compound  space group  method  volume [Å³ per atom]
tetradymite-type Bi2Te2Se  R-3m  r²SCAN+rVV10  33.1